| formula | symmetry | case | functional | remark | result |
|---|---|---|---|---|---|
| Mg-Si co-doped wurtzite Al0.75Sc0.25N with 4.17% Mg and 4.17% Si on the cation sites | - | stress-free, one quasi-random Al32Sc12Si2Mg2N48 cell, uniform polarization reversal through the layered hexagonal structure | DFT-PBEsol | the same calculation in r2SCAN+rVV10 missed its lab check; real films switch at far lower fields | intrinsic coercive field from the path's steepest slope (forward) 13.5 MV/cm; intrinsic coercive field from the path's steepest slope (backward) 13.1 MV/cm |
| hydroxylated monoclinic HfO2(001), with 7.6 bridging OH per nm² | - | surface O atom (bonded to 2 Hf, and to Hf of the adsorbate; 0.1 Å below the adsorbate-free surface's top heavy atom; one of 2 alike) beside the adsorbed product of the step O-H* + (O)2Hf(NMe2)2* → (O)3Hf(NMe2)* + HNMe2 (earlier: Hf(NMe2)4 binds at O-H and loses NMe2 as HNMe2, then the grafted group loses NMe2 as HNMe2 to another O-H), coverage 0.95 per nm² | r2SCAN on r2SCAN+rVV10 geometries | the product may have lower forms | Bader charge of O (ground state) -1.29 e; Bader charge of O (with the core hole, counting its charge) -0.78 e; range of the initial-state O 1s shifts over the like atoms (highest less lowest) 0.20 eV |
| Pd2Si | P-62m | substitutional Zn impurity at the Si site, the lowest of the inequivalent sites, rich limits set by the pure elements or spontaneous vacancies, ignoring other compounds | RPBE on r2SCAN geometries | not checked against measurements | solution energy (Pd-rich, Zn from bulk Zn) -1.54 eV; solution energy (Si-rich, Zn from bulk Zn) 0.44 eV |
| a 3-atom Co cluster on α-cristobalite SiO2(101) with 4.9 Si-H per nm² | - | - | r2SCAN+rVV10 | this method missed its lab check; reactions weren't searched for, so a lower one may exist | energy of a form that breaks surface bonds, relative to the lowest intact form -0.90 eV |
| bare amorphous Al2O3 | - | etch step *OH + *OH → *O + H2O(g) (H2O forming from OH and a neighbouring OH; once the site has reacted with 2 HCl), at a site with one O that starts bonded to H at 0.97, Al at 1.85, Al at 1.88 and Al at 2.40 Å, whose 0.97 Å bond breaks, 1.11 nm² cell | transition-state theory on r2SCAN+rVV10 | not checked against measurements; one patch of a glass that a learned potential made; the initial surface may have a lower form; the products lie above the transition state | log10 of the rate constant of crossing the barrier in s⁻¹ (25 °C) -12.0; log10 of the rate constant of crossing the barrier in s⁻¹ (250 °C) -1.1; log10 of the rate constant of crossing the barrier in s⁻¹ (600 °C) 4.6 |
| sinoite (N2OSi2) | - | substitutional F impurity at the O site adjacent to a substitutional B impurity at the Si site, charge -1, spin 1/2, about C1 symmetry, nucleus: N with 3 Si at 1.69 to 1.91 Å, 1.91 Å from the atom with the most spin | r2SCAN on HSE06 geometries | this charge is never the stable one; in a test radical the isotropic part was over 25% off the all-electron value | isotropic ¹⁴N hyperfine coupling a 81.2 MHz; axial ¹⁴N hyperfine coupling b (A∥ = a + 2b) 4.50 MHz |
| pristine amorphous InGaZnO4 surface | - | one impact of a neutral 25 eV Cl atom, incident along the normal, on a line that passes 0.86 Å from O 2.0 Å below the top and 1.02 Å from Zn 2.0 Å below the top, slab at 0 K | PBEsol on r2SCAN geometries | not checked against measurements; one trajectory, not a mean; a learned potential made the glass | lasting energy change (of the relaxed slab holding the Cl and whatever left it, at rest, over the untouched slab and the free projectile) 1.73 eV |
| reaction Ti(N(CH3)2)2Cl2* + SiCl3* → Ti(N(CH3)2)2Cl* + SiCl4* on Si/Ti-terminated C54-TiSi2(131) (axes a < b < c) | - | - | optB88-vdW//rev-vdW-DF2 | the same calculation in rev-vdW-DF2 missed its lab check; close to its periodic image, so may depend on the cell's size; only an estimate, as no saddle converged; further bonds break past the saddle; the top lies below the separated reactants or products | activation barrier from the separately adsorbed reactants 1.28 eV |
| amorphous Al2O3/amorphous InGa3Zn2O8 heterostructure | - | Sn on Ga's site with added H (charge +2; 0.6 Å into the amorphous InGa3Zn2O8 from the interface; nearest its centre are O at 0.9 Å, Sn at 1.3 Å and H at 1.3 Å) in a stack | PBEsol on HSE06 geometries | atoms' shifts narrowly missed their lab check; one small model of the interface; includes a wider rearrangement of the stack; an unsure alignment | initial-state O 1s binding-energy shift caused by the defect (one atom 0.9 Å from the defect's centre) 0.81 eV; initial-state O 1s binding-energy shift caused by the defect (one atom 2.0 Å from the defect's centre) 0.22 eV; initial-state O 1s binding-energy shift caused by the defect (one atom 2.4 Å from the defect's centre) 0.70 eV; initial-state O 1s binding-energy shift caused by the defect (one atom 2.5 Å from the defect's centre) -0.16 eV; initial-state Zn 2p binding-energy shift caused by the defect (one atom 2.6 Å from the defect's centre) 0.40 eV; initial-state O 1s binding-energy shift caused by the defect (one atom 2.8 Å from the defect's centre) 0.81 eV |
| interstitial Au in amorphous HfSiO4 | - | charge 0, mean over cells' lowest sites | PBEsol on r2SCAN geometries | not checked against measurements; a learned potential made the glass | solution energy (against bulk Au) 2.76 eV; solution energy (against a free Au atom) -0.97 eV |
| reaction N2H4* → 2 NH2* on Ru(0001) precovered with 2.9 tmm per nm² | - | 1.02 nm² cell, tmm: trimethylenemethane | r2SCAN+rVV10//rev-vdW-DF2 | not checked against measurements | reaction energy (each species adsorbed separately) -1.81 eV |
| ReCl4 + CH3Cl abstraction channel of the gas-phase ReCl5 + CH3 reaction | - | - | ωB97M-V//ωB97X-D3(BJ) | this method missed its lab check on transition metals' reaction enthalpies; strong spin-orbit coupling is left out | reaction enthalpy at 298 K -106.5 kJ/mol; Gibbs energy of reaction at 100 °C and 1 bar -114.5 kJ/mol; Gibbs energy of reaction at 200 °C and 1 bar -115.5 kJ/mol; Gibbs energy of reaction at 300 °C and 1 bar -116.0 kJ/mol; Gibbs energy of reaction at 400 °C and 1 bar -116.3 kJ/mol |
| AlAs (F-43m) with a substitutional silicon concentration of 1.4×10²¹ cm⁻³ (6.25% of the aluminum sublattice) | - | periodic array of neutral dopants, at the undoped r2SCAN lattice, no spin-orbit coupling | HSE06 on r2SCAN geometries | this method missed its lab check; the Fermi level is uncertain | Fermi level above the valence band edge 2.449 eV |
| isolated Ag adatom on Ni(111) under 1.5% biaxial compressive strain | - | - | RPBE | the same calculation in r2SCAN+rVV10 missed its lab check on metal adatoms | adsorption energy from the free atom (negative if bound) -1.967 eV |
| (2×1)-reconstructed bare diamond(100) surface with unbuckled dimers | - | Cl atom (in CH2AlCl; bonded to Al) of reacted AlMe2Cl (split into CH2AlCl (on C), CH3 (on C) and H (on C)), coverage 0.99 per nm² | PBEsol ΔSCF on r2SCAN+rVV10 geometries | its lab check passed, but had no case like this; other products may be lower | core-level Cl 2p3/2 binding energy (from the vacuum level of the adsorbate-free surface, calibrated to one measured line) 205.20 eV |
| otherwise H-covered Si(110) | - | gain peak (mostly the Si-H stretch of SiH bonded to Ge and two Si) in the infrared difference spectrum (after less before, reacting groups only, field normal to the surface, 20 cm-1 line width) of the step GeH3* → GeH* + H2(g) (at two bonded surface atoms (Ge-GeH3 and Ge-H)), 1.3 nm² cell | r2SCAN+rVV10 | not checked against measurements; the product may have lower forms | infrared intensity gained (per cell, as that of one line of the same height) 3.5 km/mol |
| wurtzite ZnO(10-10) hydroxylated to 3.0 terminal and 3.0 bridging OH plus 3.0 adsorbed H2O per nm² | - | surface O atom (bonded to 3 Zn, and to Al of the adsorbate; 1.5 Å below the adsorbate-free surface's top heavy atom) beside the adsorbed product of the step O-H* + AlCl3 → O-AlCl2* + HCl, coverage 0.75 per nm² | r2SCAN+rVV10 | the product may have lower forms | shortest bond length O-Zn 1.99 Å; longest bond length O-Zn 2.03 Å; bond length O-Al (to the adsorbate) 1.79 Å |
| gaseous GaCl3(OMe2) | - | name: trichloro(dimethyl ether)gallium | G0W0@ωB97X-D3(BJ)//ωB97X-D3(BJ) | not checked against measurements | binding energy of occupied level 8 (counted from the highest, with levels of like energy grouped) 15.1 eV; binding energy of occupied level 9 (counted from the highest, with levels of like energy grouped) 15.5 eV; binding energy of occupied level 10 (counted from the highest, with levels of like energy grouped) 15.7 eV; binding energy of occupied level 11 (counted from the highest, with levels of like energy grouped) 17.9 eV; binding energy of occupied level 12 (counted from the highest, with levels of like energy grouped) 18.0 eV; binding energy of occupied level 13 (counted from the highest, with levels of like energy grouped) 18.5 eV |
| the fourth transition state in the aqueous cleavage of the Si-O bond of Si(OH)F2-OSi(OH)3 (a cluster model of SiO2) by HO2⁻ (keeping its O-O bond) | - | 3 further explicit waters, etchant at 1 mol/L, associative path; at this point: Si-O breaks | ωB97M-V/SMD//B3LYP-D4 | - | Si-O Wiberg bond order (bond to the leaving group) 0.17; intrinsic atomic orbital charge on the central Si 1.92 e; intrinsic atomic orbital charge on the leaving O -0.89 e |
| wurtzite AlN | P63mc | Si on Al's site next to a vacancy of Al, charge +1, spin 3/2, about C1 symmetry, nucleus: Al with 4 N at 1.87 to 1.89 Å, 1.88 Å from the atom with the most spin | DD-PBE0 on HSE06 geometries | the ground state is unsure; the isotropic part lacks core polarization | isotropic ²⁷Al hyperfine coupling a -9.45 MHz; axial ²⁷Al hyperfine coupling b (A∥ = a + 2b) 0.39 MHz |
| a single Bi adatom on β-Si3N4(10-10) with 4.5 NH2 and 4.5 NH per nm² | - | unreacted with the surface | DFT-PBEsol | the same calculation in r2SCAN+rVV10 missed its lab check | binding energy against the free atom (positive if bound) 0.15 eV |
| Mo3Al | Pm-3n | Bi migration by the vacancy mechanism, on Mo's site, paired with a vacancy of Mo | RPBE on r2SCAN geometries | not checked against measurements | solute-vacancy binding energy (positive if they attract) 2.22 eV |
| single Al adatom on monolayer h-BN under 1.5% of biaxial tension | - | - | transition-state theory on r2SCAN+rVV10 | this method missed its lab check on barriers; only a scale, as the barrier is under 3 kT | rate per path of hopping in the easiest direction (25 °C) 5.4e+11 s⁻¹; rate per path of hopping in the easiest direction (100 °C) 7.4e+11 s⁻¹; rate per path of hopping in the easiest direction (250 °C) 1.1e+12 s⁻¹; rate per path of hopping in the easiest direction (400 °C) 1.3e+12 s⁻¹ |
| interstitial H near the HfO2–InAs(001) interface (In-terminated InAs) | - | 6.2 Å into the InAs from interface 1, the upper cation-terminated (001) face of InAs against HfO2, bonded to 1 As at charge +1, bonded to 1 In at charge -1 | TASK | one site in one model; one charge is only metastable; its depth differs with its charge; the same calculation in HSE06 missed its lab check | transition level above valence band of InAs (+1/-1) 0.77 eV |
| MgO (100) surface, no adsorbates | - | ligand transfer O* + WOF4 → O-WOF3* + F*, which hands F to a top Mg atom (originally bonded to 5 O), 1.41 nm² cell | r2SCAN+rVV10 | - | length of the new F-Mg bond in the product 1.99 Å; length of the new W-O bond in the product 1.86 Å |
| unsaturated bond on a Si atom bonded to three other Si atoms, close to the interface of HfO2 on Si(001) | - | 0.6 Å into the Si from interface 1, the upper (001) face of Si against HfO2, total charge 0, reaction: Si-H + HF → Si-F + H2 | HISS + transition-state theory with a kT/h prefactor | one path at one site in one model; an end point may not be fully relaxed; more than one step, with one saddle converged; the path dips below its end; not checked against measurements | log10 of the zero-point-corrected reverse rate per second (at 125 °C) -10.5; log10 of the zero-point-corrected reverse rate per second (at 400 °C) -0.7 |
| hydroxylated hexagonal La2O3(0001), with 10.0 OH per nm² | - | surface O atom (bonded to 3 La, and to Hf of the adsorbate; 0.7 Å below the adsorbate-free surface's top heavy atom) beside intact adsorbed HfCl4, coverage 0.83 per nm² | r2SCAN+rVV10 | one of several forms of this termination; the surface is metastable, as it has a lower form; a bond of the surface opens | shortest bond length O-La 2.52 Å; longest bond length O-La 2.69 Å; bond length O-Hf (to the adsorbate) 1.97 Å |
| adsorbed cyclo-CH(O)CHCHCHCHCH on the (100) surface of iridium | - | - | rev-vdW-DF2 | this method missed its lab check | formation energy (against H2O(g), CH4(g) and H2(g)) 4.71 eV |
| CSi | P6_3mc | Mo_Si at the Si core of the basal-plane 30° Shockley partial dislocation, 4H polytype, Burgers vector 1/3⟨1-100⟩, line along ⟨11-20⟩, glide plane (0001), core structure: glide set, with its core atoms paired along the line, one defect per 12.3 Å of line | DFT-r2SCAN | - | distance from Mo to its nearest atom (in the bulk, charge 0) 2.03 Å; Löwdin charge of Mo (in the bulk, charge 0) 0.96 e; Hirshfeld moment of Mo (in the bulk, charge 0) 1.46 μB; relaxation volume (in the bulk, charge 0) 7.7 Å³ |
| O vacancy in the near-interface region of amorphous SiO2 on a single MoS2 layer | - | 3.2 Å into the amorphous SiO2 from interface 1, total charge 0, reaction: Si-Si + H2O → Si-OH + H-Si | RPBE | one path at one site in one model; an end point may not be fully relaxed; may include a change elsewhere in the stack; the reactants have a lower arrangement; not checked against measurements | energy of the initial state relative to the neutral site alone and H2O in the gas 0.15 eV |
| polar orthorhombic (Pca21) Hf0.5Zr0.5O2 with Al on 6.25% of the cation sites and P on 6.25% of the cation sites | - | stress-free, one quasi-random Hf14Zr14Al2P2O64 cell | DFT (LDA) | not checked against measurements | lattice constant a 5.200 Å; lattice constant b 4.962 Å; lattice constant c 5.025 Å |
| amorphous In-Zn-O with In:Zn = 2:1 | - | O atom (bonded to 1 In and 2 Zn; 2.99 Å from the defect) at an O vacancy (charge +2; the missing O was bonded to 4 In; nearest metals In at 2.3 Å, In at 2.4 Å, In at 2.5 Å, In at 2.8 Å and Zn at 3.4 Å) | LAK on r2SCAN geometries | such values missed their lab check; a learned potential made the glass | quadrupole coupling C_Q of ¹⁷O 5.73 MHz |